(cyclopentadienyl)tris(dimethylamido)hafnium adsorbed on a full inhibitor layer of iodoethane (bound by EtI → C2H4* + I* + ½ H2; 2.5 per nm²), less one molecule per cell, on bare Ru(0001) surface (supercell area of 1.57 nm²) was studied in optB88-vdW//r²SCAN+rVV10 (remark: not checked against measurements), where its E_ads of the molecule (negative = bound) equals -1.79 eV.
Trichloro(cyclopentadienyl)hafnium adsorbed on a full inhibitor layer of aniline (bound by aniline → C6H6N* + ½ H2; 2.0 per nm²), less one molecule per cell, on bare W(110) (1.48 nm² cell) was studied in r²SCAN+rVV10 (remark: not checked against measurements), where its E_ads of the molecule (negative = bound) equals -2.68 eV.
Within optB88-vdW//r²SCAN+rVV10, trimethylaluminium adsorbed on amorphous SiO2 with a methylated surface, used as a model of SiOCH, having 2.8 Si-CH3 and 1.4 OH per square nanometer (supercell area of 1.45 nm²) (remark: not checked against measurements; one patch of a glass that a learned potential made; the slab may have a lower form) is found to have an E_ads of the molecule (negative = bound) of -1.03 eV.
Within rev-vdW-DF2//r²SCAN+rVV10, aniline adsorbed on amorphous Si3N4, surface groups: 4.3 NH2/nm² + 4.3 NH/nm² (supercell area of 1.16 nm²) (remark: not checked against measurements; one patch of a glass that a learned potential made; the reference surface relaxed to a lower form; the slab has a lower form) is found to have an E_ads of the molecule (negative = bound) of -0.82 eV.